Computed values

1. InAlHfO5 (P-1): r²SCAN+rVV10 density 6.71 g/cm³, cohesive energy 6.40 eV/atom
2. LaScSnO5 (Pbam): r²SCAN+rVV10 density 5.85 g/cm³, cohesive energy 6.42 eV/atom
3. Rh3CuAl4 (P4/mmm): DFT (r2SCAN) density 7.58 g/cm³, energy above competing phases 23 meV/atom, cohesive energy 5.26 eV/atom, states at Fermi level 0.20 per eV per atom
4. In2RuO6 (P42/mnm): DFT (r2SCAN) density 6.46 g/cm³, energy above competing phases 81 meV/atom, cohesive energy 4.48 eV/atom, states at Fermi level 0.25 per eV per atom
5. TiN2O6 (P-31c): r²SCAN+U+rVV10 density 2.84 g/cm³, energy above competing phases 298 meV/atom
6. PrScSiO5 (P-1): DFT (r2SCAN) density 4.78 g/cm³
7. Th3SiPON (R3m): DFT (r2SCAN) density 8.55 g/cm³, energy above competing phases 70 meV/atom, cohesive energy 6.76 eV/atom, states at Fermi level 0.06 per eV per atom
8. Pb6CuTi5O17 (P4mm): r²SCAN+rVV10 density 7.88 g/cm³, energy above competing phases 35 meV/atom, cohesive energy 5.65 eV/atom